PBE predicts that Ni3MnLa3 [Cmcm, No. 63] has a magnetic moment of 0.00 μB/atom. r2SCAN gives MoMn2Sr3O9 [P6_3/mmc, No. 194] a magnetic moment of 0.53 μB/atom. r2SCAN gives NiMnK2O3 [P2_12_12_1, No. 19] a magnetic moment of 1.00 μB/atom. PBE gives CoAg [P-6m2] (-3.6% uniaxial strain along [11-20]) a magnetic moment of 0.85 μB/atom.